Computed values

According to DFT (r2SCAN), CuAgAuGa (F-43m) has a plasma frequency ωp of 8.45 eV, an RMS Fermi velocity of 12.6 ×10⁵ m/s and a ρ0λ product of 8.67 ×10⁻¹⁶ Ω m².
At the r2SCAN+rVV10 level, SrSn6Bi2 (C2/m) shows a plasma frequency ωp of 3.76 eV, an RMS Fermi velocity of 7.13 ×10⁵ m/s, a ρ0λ product of 27.4 ×10⁻¹⁶ Ω m², a lowest free-carrier plasma energy of 2.31 eV, a largest principal value of ωp of 4.62 eV and a ρ0λ along the best axis of 19.4 ×10⁻¹⁶ Ω m².
According to r2SCAN+rVV10, La2LuSe3 (P-3m1) has a plasma frequency ωp of 4.99 eV, an RMS Fermi velocity of 6.83 ×10⁵ m/s, a ρ0λ product of 14.4 ×10⁻¹⁶ Ω m², a lowest free-carrier plasma energy of 4.81 eV, a largest principal value of ωp of 5.33 eV and a ρ0λ along the best axis of 13.2 ×10⁻¹⁶ Ω m².
At the DFT (r2SCAN) level, La2Ir4AuAs3 (lanthanum iridium gold arsenide) (P-4m2) shows a plasma frequency ωp of 3.02 eV, an RMS Fermi velocity of 4.83 ×10⁵ m/s, a ρ0λ product of 26.6 ×10⁻¹⁶ Ω m², a lowest free-carrier plasma energy of 2.31 eV, a largest principal value of ωp of 3.31 eV and a ρ0λ along the best axis of 21.8 ×10⁻¹⁶ Ω m².
At the DFT (r2SCAN) level, intermetallic V5Sn (Cmmm) shows a plasma frequency ωp of 2.61 eV, an RMS Fermi velocity of 2.00 ×10⁵ m/s, a ρ0λ product of 16.5 ×10⁻¹⁶ Ω m², a lowest free-carrier plasma energy of 2.17 eV, a largest principal value of ωp of 3.13 eV and a ρ0λ along the best axis of 11.9 ×10⁻¹⁶ Ω m².
According to DFT (r2SCAN), Zr2TiAg (P4/mmm) has a plasma frequency ωp of 3.18 eV, an RMS Fermi velocity of 3.11 ×10⁵ m/s, a ρ0λ product of 17.0 ×10⁻¹⁶ Ω m², a lowest free-carrier plasma energy of 2.40 eV, a largest principal value of ωp of 3.51 eV and a ρ0λ along the best axis of 14.1 ×10⁻¹⁶ Ω m².
At the r2SCAN+rVV10 level, Y6Bi2Sb3Te (C2/m) shows a plasma frequency ωp of 3.01 eV, an RMS Fermi velocity of 7.28 ×10⁵ m/s, a ρ0λ product of 40.0 ×10⁻¹⁶ Ω m², a lowest free-carrier plasma energy of 2.86 eV, a largest principal value of ωp of 3.11 eV and a ρ0λ along the best axis of 37.3 ×10⁻¹⁶ Ω m².
According to DFT (r2SCAN), VMo2CoP4 (vanadium molybdenum cobalt phosphide) (P-3m1) has a plasma frequency ωp of 3.00 eV, an RMS Fermi velocity of 3.31 ×10⁵ m/s, a ρ0λ product of 19.5 ×10⁻¹⁶ Ω m², a lowest free-carrier plasma energy of 2.61 eV, a largest principal value of ωp of 3.65 eV and a ρ0λ along the best axis of 15.9 ×10⁻¹⁶ Ω m².
At the DFT (r2SCAN) level, intermetallic Mg2MnAl3 (Cmcm) shows a plasma frequency ωp of 3.32 eV, an RMS Fermi velocity of 4.92 ×10⁵ m/s, a ρ0λ product of 24.0 ×10⁻¹⁶ Ω m², a lowest free-carrier plasma energy of 2.30 eV, a largest principal value of ωp of 3.89 eV and a ρ0λ along the best axis of 17.9 ×10⁻¹⁶ Ω m².
According to DFT (r2SCAN), CrNi12Si3 (P4/mmm) has a plasma frequency ωp of 1.91 eV, an RMS Fermi velocity of 1.56 ×10⁵ m/s, a ρ0λ product of 24.0 ×10⁻¹⁶ Ω m², a lowest free-carrier plasma energy of 1.46 eV, a largest principal value of ωp of 2.10 eV and a ρ0λ along the best axis of 20.2 ×10⁻¹⁶ Ω m².
At the DFT (r2SCAN) level, Ca6MgAl2 (Immm) shows a plasma frequency ωp of 2.04 eV, an RMS Fermi velocity of 2.56 ×10⁵ m/s, a ρ0λ product of 33.1 ×10⁻¹⁶ Ω m², a lowest free-carrier plasma energy of 1.98 eV, a largest principal value of ωp of 2.13 eV and a ρ0λ along the best axis of 31.2 ×10⁻¹⁶ Ω m².
According to r2SCAN+rVV10, HfNb2Te2 (hafnium niobium telluride) (I4/mmm) has a plasma frequency ωp of 3.53 eV, an RMS Fermi velocity of 4.27 ×10⁵ m/s, a ρ0λ product of 18.3 ×10⁻¹⁶ Ω m², a lowest free-carrier plasma energy of 1.64 eV, a largest principal value of ωp of 4.17 eV and a ρ0λ along the best axis of 13.4 ×10⁻¹⁶ Ω m².